Simulation summary

Ba2IrZn3As4 [C2/m, monoclinic] by DFT (PBE) => mass per unit volume 6.99 g/cm³, E_hull (compound itself excluded from the hull) 111 meV atom⁻¹, cohesive energy 3.20 eV per atom, total density of states (TDOS) at E_F 0.44 per eV per atom
BiMgO2Br [P21/m] by vdW-DF3-opt2 => mass per unit volume 5.89 g/cm³, E_hull (compound itself excluded from the hull) 103 meV atom⁻¹
CrMoI2Cl4 [Fdd2, orthorhombic] by r²SCAN+U+rVV10 => maximum local magnetic moment 2.86 Bohr magnetons, μ_0M 0.31 T, energy advantage of parallel spin alignment over the best alternative arrangement 6.6 meV per magnetic atom
CoVO3 [C2/m] by r²SCAN+U => maximum local magnetic moment 2.52 Bohr magnetons, μ_0M 0.00 T, energy advantage of parallel spin alignment over the best alternative arrangement -19 meV per magnetic atom
CsCdSb [P6_3/mmc, hexagonal] by DFT (r2SCAN) => magnetic moment 0.00 μB/atom
BaAu2SnSe4 [I222, orthorhombic] by DFT (r2SCAN) => E_form -0.83 eV per atom
CeRhSi [Pnma], U: 5, valence: 3 by r²SCAN+U, with Ce³⁺ and U = 5 eV => top of the occupied 4f states (r2SCAN+U) -2.6 eV, lowest empty 4f level in r2SCAN+U 2.8 eV
Rb2AgGaF6 [Fm-3m] by DFT (r2SCAN) => mean atomic volume 15.9 Å^3/atom
Li3LaBi2 [P-3m1, trigonal] by hybrid DFT (HSE06) => calculated direct band gap 1.10 eV
Li2ReO3 [R-3c, rhombohedral] by DFT (r2SCAN) => maximum local magnetic moment 1.27 Bohr magnetons, μ_0M 0.00 T, energy advantage of parallel spin alignment over the best alternative arrangement -302 meV per magnetic atom
La2O2(CN2) [P-3m1, trigonal] by DFT (PBE) => mean atomic volume 16.8 Å^3/atom
NbKrBr5 [P-1, triclinic] by r²SCAN+rVV10 => mass per unit volume 4.22 g/cm³, E_hull (compound itself excluded from the hull) 8 meV atom⁻¹, cohesive energy 2.90 eV per atom
Na3Co4S8 [P-3m1, trigonal], treated as non-magnetic by DFT (r2SCAN) => mass per unit volume 3.66 g/cm³, cohesive energy 3.79 eV per atom, total density of states (TDOS) at E_F 0.77 per eV per atom
FeCl3 [C2/c, monoclinic] by r²SCAN+U+rVV10 => calculated band gap 1.89 eV
SnI3 [R3, rhombohedral] by r²SCAN+rVV10 => magnetic moment 0.00 μB/atom
Li2MgGe [F-43m, cubic] by DFT (r2SCAN) => mass per unit volume 2.80 g/cm³, E_hull (compound itself excluded from the hull) 10 meV atom⁻¹, cohesive energy 2.56 eV per atom
alpha-NaOH by r²SCAN+D3 => calculated band gap 3.84 eV
BaHg(CO3)2 [P2_1/c, monoclinic] by DFT (r2SCAN) => mean atomic volume 15.8 Å^3/atom
CsAgCl4 [C2/c] by DFT (PBE) => calculated direct band gap 1.21 eV
BiCo2F9 [C2] by r²SCAN+U fit to orders, Monte Carlo => Néel temperature from energy mapping 148 K
ZnGa2GeN4 [P-42m, tetragonal] by r²SCANh => mean atomic volume 11.2 Å^3/atom
Rb2CuTaS4 [Fddd, orthorhombic] by hybrid DFT (HSE06) => magnetic moment 0.00 μB/atom
Zr2Ge [I4/mmm] by DFT (r2SCAN) => mean atomic volume 20.0 Å^3/atom
Li2AgBi [F-43m, cubic] by DFT (r2SCAN) => mass per unit volume 7.01 g/cm³, cohesive energy 2.47 eV per atom, total density of states (TDOS) at E_F 0.01 per eV per atom
Ca2Hf3O8 [C2/m] by DFT (r2SCAN) => magnetic moment 0.00 μB/atom
α-LaS2 [P21/c] by vdW-DF-cx => mass per unit volume 5.02 g/cm³, E_hull (compound itself excluded from the hull) -15 meV atom⁻¹; vs observed: LaS2 (cubic): density = 4.83 g/cm³
LiMgPdSb [F-43m] by DFT (PBE) => mass per unit volume 5.93 g/cm³, cohesive energy 2.85 eV per atom, total density of states (TDOS) at E_F 0.32 per eV per atom
HgAu2S2 [P2_1, monoclinic] by hybrid DFT (HSE06) => calculated band gap 1.90 eV
Fe2PdCl8 [C2/m, monoclinic] by r²SCAN+U+rVV10 => E_form -0.86 eV per atom
Ba(PF6)2 [P-1, triclinic] by r²SCAN+rVV10 => energy per unit area required to peel a layer from the bulk 11.2 meV/Å^2
ScPaF8 [Pm-3m, cubic] by r²SCAN+rVV10 => mean atomic volume 12.6 Å^3/atom
CuSnF6 [P-1, triclinic] by hybrid DFT (HSE06) => calculated direct band gap 4.57 eV